rigid-ion Morse (force field) run on monoclinic ZrO2 (space group P21/c), +0.8% biaxial strain in the (010) plane finished: ΔE vs. the undeformed cell = 0.950 meV/atom, average of the two in-plane principal stresses (tension taken as positive) = 1.484 GPa